Task: estimate the r2SCAN+rVV10 result for CdIn2GeAs4 [I-42m, tetragonal] (300 K).
Answer: median mean free path of heat-carrying phonons 250 nm, median v_g of heat-carrying phonons 2.1 km/s and median lifetime of heat-carrying phonons 110 ps

Task: estimate the DFT-r2SCAN result for Ag2Mn2GeS6 [C2/m, monoclinic].
Answer: rms vibrational amplitude of Ag in the a direction at 298 K 0.199 Å, root-mean-square displacement of silver atoms along b at 298 K 0.242 Å, u_rms of Ag along c at 298 K 0.115 Å, rms vibrational amplitude of Mn in the a direction at 298 K 0.108 Å, root-mean-square displacement of manganese atoms along b at 298 K 0.085 Å and u_rms of Mn along c at 298 K 0.123 Å